First-principles data

| compound | symmetry | system | functional | remark | result |
|---|---|---|---|---|---|
| 4H-SiC | P63mc | Al on Si's site next to B on Si's site, 4H polytype, charge -1, Cs symmetry, atom: the defect's B, with 3 C as neighbours | r2SCAN meta-GGA | - | on-site force constant along the stiffest axis (all other atoms fixed) 24.4 eV/Å²; on-site IFC (intermediate axis, other atoms fixed) 20.7 eV/Å²; smallest eigenvalue of the on-site force-constant matrix with all other atoms held fixed 9.59 eV/Å² |
| magnesium- and hafnium-codoped wurtzite AlN, with 16.7% and 16.7% of cation sites occupied, respectively | - | (0001) film at +2% biaxial strain, one quasi-random Al32Mg8Hf8N48 cell | DFT (PBEsol) | not checked against measurements | piezoelectrically stiffened longitudinal sound velocity along the c axis 7.12 km/s |
| clean Si(001)-2×1, with its top layer of Ge | - | reaction BH3(g) → BH2* + H* (dissociative adsorption) at the two atoms of one dimer (bare Ge and bare Ge), 2.36 nm² cell | r2SCAN+rVV10 | - | transition-state interatomic distance of the B–Ge bond made in the reaction 2.02 Å; transition-state interatomic distance of the H–Ge bond made in the reaction 1.58 Å; d(B–H) at the TS (bond cleaved) 1.92 Å; lower limit of the transition-state imaginary frequency 369 1/cm |
| CH3N(CH3)CH2CHN(CH2)CH2(a) → CH2CHN(CH2)CH2(a) + N(CH3)2(a) at the Si-terminated NiSi2(111) surface | - | - | harmonic transition-state theory on RPBE//rev-vdW-DF2 | - | 200 °C forward rate constant, log10(k/s⁻¹) 0.7; 300 °C forward rate constant, log10(k/s⁻¹) 2.8; 400 °C forward rate constant, log10(k/s⁻¹) 4.3; 300 °C reverse rate constant per site at unit coverages, log10(k/s⁻¹) -5.4 |
| MFM capacitor at V = 0 (film: Pca21 HfO2 (001), both electrodes: ZrN (111) with N termination) | - | 8 cation planes thick, rock-salt ZrN strained to fit the film, abrupt single-domain model, polarization counted from cubic fluorite | r2SCAN+rVV10 | not checked against measurements | lower principal epitaxial strain of the electrode on the film (tensile positive) -6.9 %; principal strain ε_max of the electrode constrained to the film lattice (negative if compressive) 3.2 % |
| SiH2OCH3 adsorbate on NbSi2(10-12), Si-terminated | - | - | r2SCAN+rVV10//rev-vdW-DF2 | the same calculation in rev-vdW-DF2 missed its lab check; the surface itself rearranges | ΔE_form (ref. CH4(g), H2O(g), SiH4(g), H2(g)) -0.79 eV |
| anatase (TiO2) | - | Cu at the Ti position, charge -2, spin 1/2, about C2v symmetry, nucleus: Ti with 6 O at 1.85 to 2.01 Å, 3.72 Å from the atom with the most spin, mean of 2 alike | r2SCAN on HSE06 geometries | not checked against measurements | nuclear quadrupole coupling constant CQ of ⁴⁷Ti -15.2 MHz |
| trigonal SiO2 | P3_121 | cleavage fracture on (10-11) planes, α-quartz structure, a corrugated cut whose sides interlock by 0.76 Å, with O outermost on both sides | PBEsol on rescaled r2SCAN geometries | not checked against measurements; the slab may have begun to change phase, so it may depend on the thickness; the indices depend on the axes' setting, which may be turned 180° about c from the usual one | relaxed work of separation W_sep in the 1×1 surface cell (both surfaces combined) 1.973 J m⁻² |
| OH-terminated m-ZrO2(-111) (4.5 bridging OH nm⁻²) | - | S atom (in SH; bonded to H, and to 2 Zr of the surface; accepting an H bond from O) of reacted H2S (split into SH (on Zr) and H (on O)), coverage 0.75 per nm² | r2SCAN ΔSCF on r2SCAN+rVV10 geometries | not checked against measurements; other products may be lower | ΔEB(S 2p3/2) relative to S bound to 2 H in H2S(g) -3.73 eV; initial-state contribution to the S 2p3/2 core-level shift relative to S bonded to 2 H in gas-phase H2S -1.13 eV; final-state component ΔE_final of the S 2p3/2 shift from S bonded to 2 H in H2S gas -2.60 eV |
| S substituting for Si at the coincidence interface of tetragonal MoSi2(110) with Ru(0001) | - | one solute atom per 1.24 nm², matched at 7:19 surface cells, rotated by 4.2°, Ru strained by 1.6% and 1.3% | r2SCAN meta-GGA | not checked against measurements; an idealized interface, with no sites tried inside the Ru; the conductor would break within itself first | free-surface segregation energy from a substitutional site in bulk MoSi2 (negative if bound) (solute on the Ru fracture surface) -3.30 eV |
| antipolar orthorhombic (Pbca) ZrO2 with In on 6.25% of the cation sites and Nb on 6.25% of the cation sites | - | stress-free, one quasi-random Zr28In2Nb2O64 cell | r2SCAN meta-GGA | not checked against measurements | energy referenced to the polar Pca21 structure -6.8 meV per formula unit |
| aqueous GeF3-OSiH3 + H3PO4 reaction (Ge–O cleavage, SiGe oxide cluster model) | - | 3 further explicit waters, etchant at 1 mol/L, associative path | ωB97M-V/C-PCM//B3LYP-D4 | this method missed its lab check; in ωB97M-V/SMD it lies below a neighboring minimum, so is no barrier from that side | G(TS3, H transfer) − G(isolated reactants) at 25 °C -42.2 kJ/mol |
| amorphous indium zinc oxide with an atomic In:Zn ratio of 1:5 | - | O atom (bonded to 1 In and 3 Zn at 1.97 to 2.13 Å), defect-free, quenched sample 1 | r2SCAN with semicore states | such values missed their lab check; a learned potential made the glass | ¹⁷O C_Q -2.34 MHz |
| amorphous SiOCN with 11% H (modelled as Si40O40N18C10H14) | - | reaction Si-O + H2 → Si-H + H-O of one molecule with one Si-O bond, at one 1.68 Å bond picked for a low transition state, with the attacked Si bonded to 2 O, 1 N and 1 C, and the leaving O to 2 Si at an angle of 153° to the bond | r2SCAN on r2SCAN+rVV10 geometries | the same calculation in r2SCAN+rVV10 missed its lab check on reaction energies; the glass is a bond-switching model | net reaction energy E_rxn (reference: molecule in vacuum and empty glass matrix, negative values favorable) 0.56 eV |
| reaction Zn(C2H5)(acac)* → Zn(acac)* + C2H5* on Ru(0001) | - | acac: acetylacetonate | rev-vdW-DF2 | this method missed its lab check | activation barrier relative to the adsorbed reactant 0.29 eV; ETS − E(gas-phase reactant) -2.31 eV |
| NH3 on clean amorphous Al2O3 | - | coverage 0.90 per nm², intact | RPBE-D3//r2SCAN+rVV10 | not checked against measurements; one small patch, and a learned potential made the glass | adsorption energy (negative if bound) -1.41 eV |